Calculated properties

| crystal | space group | system | functional | remark | result | experimental value |
|---|---|---|---|---|---|---|
| C15 UOs2 | - | - | PBEsol | - | net magnetic moment μ 0.43 μ_B/atom | - |
| MgNi5 | P-62m | - | PBEsol | - | lattice parameter a 4.407 angstrom; lattice parameter c 4.043 angstrom; density 7.760 g/cc; mean nearest-neighbour distance 2.452 angstrom | - |
| YAuO2 | P63/mmc | uniaxially strained by -1.5% along [11-20] | AM05 | - | hole effective mass (harmonic mean over directions) 0.752 m₀ | - |
| ordered Zr0.5Ti1.5B | P-1 | (100) in-plane biaxial strain of +1.5%, no out-of-plane cell relaxation | PET-MAD-S 1.6 (machine-learned potential) | - | energy difference ΔE with respect to the unstrained lattice 5.861 meV/atom; half-trace of the in-plane stress tensor (compression negative) 4.338 GPa | - |
| LiNbPt2 | P4/mmm | +2% biaxial strain in the (001) plane, other dimensions held | SevenNet-0 (machine-learned potential) | - | energy difference ΔE with respect to the unstrained lattice 9.832 meV/atom; half-trace of the in-plane stress tensor (compression negative) 4.628 GPa | - |
| Mo2Ag2CoAl3 | P4mm | - | HSE06 | doubtful | C44 59.02 GPa; νH 0.297 | - |
| Cu2CdSiS4 | I-42m | - | evGW@r2SCAN | - | calculated band gap Eg 2.00 eV | Cu2CdSiS4 (orthorhombic, Pmn21): band gap 2.45 eV |
| Hf2Ta2S5Se3 | P3m1 | at 3 gigapascals | r2SCAN+D3(BJ) | - | lattice parameter a 3.501 angstrom; lattice parameter c 23.04 angstrom; density 7.576 g/cc; mean nearest-neighbour distance 2.516 angstrom | - |
| Nb7Ru | I4/mmm | - | r2SCAN-L | - | electronic DOS in a window of about ±0.2 eV centered on the Fermi energy 0.856 states/eV per atom | - |
| RbLiSe | P4/nmm | uniaxially strained by +2.4% along [100] | PBEsol | - | lowest q = 0 optical phonon frequency ν_opt (minus sign if imaginary) 66.37 cm^-1; average ε∞ 4.200; zero-frequency electronic refractive index (directional average) 2.050 | - |
| Li5SbO5 | C2/m | - | r2SCAN | - | electron effective mass m* 0.56 m₀ | - |
| SnC2N2Se2 | P-1 | - | HSE06 | - | calculated min. direct gap 2.943 eV | - |
| MgZrIn | P4/nmm | - | HSE06 | - | E_f -0.16 eV atom⁻¹ | - |
| Ba3Mg2Cu2Sb4 | P-3m1 | - | vdW-DF3-opt2 | - | K0 44 GPa | - |
| Hf2CrSi2 | C2/m | no spin | LDA | doubtful: it includes the strain energy of another functional's geometry | E − E(FM start) -61.30 meV per Cr atom | - |
| half-Heusler TbPtBi | - | in the TbPtSb lattice | r2SCAN | - | net magnetic moment μ 2.00 μ_B/atom | - |
| CrPt4 | I4/m | - | PBEsol | not the ground state | mean atomic volume 14.4 Å3/atom | - |
| Ca2MnO4 | I4/mmm | in the Ca2TaO4 lattice | PBEsol+DMFT | - | largest screened d-shell local moment in the paramagnetic phase 3.005 μB; largest instantaneous d-electron local moment 3.207 μB | - |
| TaCoNi2 | P4/mmm | - | PBEsol | - | mean atomic volume 11.8 Å3/atom | - |
| SrGa2 | P6/mmm | uniaxially strained by +3% along [1-100] | r2SCAN | - | lowest q = 0 optical phonon frequency ν_opt (minus sign if imaginary) 69.56 cm^-1 | - |
| Pd2Cu7Sn3 | Imm2 | - | PBEsol | - | E_f -0.14 eV atom⁻¹ | - |
| C22H12Se4 | P-1 | in the C22H12S4 lattice | r2SCAN+rVV10+SOC | - | calculated min. direct gap 1.660 eV | - |
| BaVSe3 | Pm-3m | - | PBEsol | - | electronic DOS in a window of about ±0.2 eV centered on the Fermi energy 0.960 states/eV per atom; spin polarization ratio near the Fermi energy 62.34 %; highest spin magnetic moment among all atomic sites 1.029 μB | - |
| La3Zn4Sn2 | C2/m | - | PET-OMat-S (machine-learned potential) | - | lowest q = 0 optical phonon frequency ν_opt (minus sign if imaginary) 19.45 cm^-1 | - |